formula	theory	remark	theoretical band gap of the dielectric [eV]
amorphous Nb$_{0.9}$Sr$_{0.1}$O$_{2.35}$/GaN interface	dielectric-dependent PBE0	a learned potential made the glass	5.249
amorphous Al$_{0.5}$Ge$_{0.5}$O$_{1.5}$N$_{0.17}$/GaN interface	dielectric-dependent PBE0	a learned potential made the glass	6.006
amorphous P2Zr2O9 on Si	dielectric-dependent PBE0	a learned potential made the glass; this method failed its lab check	7.613
amorphous P$_{0.7}$Si$_{0.3}$O$_{2.35}$/GaN interface	dielectric-dependent PBE0	a learned potential made the glass	9.712
amorphous Ba$_{0.7}$Al$_{0.3}$O$_{1.15}$/GaN interface	dielectric-dependent PBE0	a learned potential made the glass	4.726
amorphous Ti$_{0.9}$Ta$_{0.1}$O$_{2.05}$/InAlAs$_2$ interface	dielectric-dependent PBE0	a learned potential made the glass; this method failed its lab check	4.654
amorphous B$_{0.5}$Zr$_{0.5}$O$_{1.07}$N$_{0.46}$/4H-SiC interface	dielectric-dependent PBE0	a learned potential made the glass	4.969
amorphous Mg$_{0.7}$La$_{0.3}$O$_{1.15}$/4H-SiC interface	dielectric-dependent PBE0	a learned potential made the glass	5.375
amorphous Pr$_{0.7}$Ga$_{0.3}$O$_{1.5}$/Ge interface	dielectric-dependent PBE0	a learned potential made the glass; this method failed its lab check; 4f levels left out	5.153
amorphous Si$_{0.8}$Ta$_{0.2}$O$_{1.53}$N$_{0.38}$/GaSb interface	dielectric-dependent PBE0	a learned potential made the glass; this method failed its lab check	6.364
amorphous La1O1.29N0.14 on InP	dielectric-dependent PBE0	a learned potential made the glass; this method failed its lab check	3.918
amorphous Y0.9Ge0.1O1.55 on 4H-SiC	dielectric-dependent PBE0	a learned potential made the glass	5.668
amorphous Nb$_{0.7}$Mg$_{0.3}$O$_{2.05}$/4H-SiC interface	dielectric-dependent PBE0	a learned potential made the glass	5.545
amorphous Zr1O1.71N0.19 on GaAs	dielectric-dependent PBE0	a learned potential made the glass; this method failed its lab check	4.737
amorphous Al$_{0.8}$Nb$_{0.2}$O$_{1.7}$/GaN interface	dielectric-dependent PBE0	a learned potential made the glass	6.671
amorphous Pr$_{0.6}$Al$_{0.4}$O$_{1.5}$/GaN interface	dielectric-dependent PBE0	a learned potential made the glass; 4f levels left out	5.752
amorphous Si$_{0.8}$Ta$_{0.2}$O$_{2.1}$/InAs interface	dielectric-dependent PBE0	a learned potential made the glass; this method failed its lab check	8.244
amorphous Y$_{0.6}$Zr$_{0.4}$O$_{1.7}$/InGaP$_2$ interface	dielectric-dependent PBE0	a learned potential made the glass; this method failed its lab check	5.831
amorphous Mg0.7Ta0.3O1.45 on monolayer MoS2	dielectric-dependent PBE0	a learned potential made the glass; this method failed its lab check	6.243
amorphous Ga$_2$O$_3$/GaP interface	dielectric-dependent PBE0	a learned potential made the glass; this method failed its lab check	4.686
amorphous TiO$_{1.22}$N$_{0.52}$/Si interface	dielectric-dependent PBE0	a learned potential made the glass; this method failed its lab check	3.087
amorphous Ge0.6Ga0.4O1.8 on 4H-SiC	dielectric-dependent PBE0	a learned potential made the glass	5.890
amorphous Hf$_2$La$_2$O$_7$/Si$_3$Ge interface	dielectric-dependent PBE0	a learned potential made the glass; this method failed its lab check	5.767
amorphous Si0.7Zr0.3O2 on monolayer WS2	dielectric-dependent PBE0	a learned potential made the glass; this method failed its lab check	8.191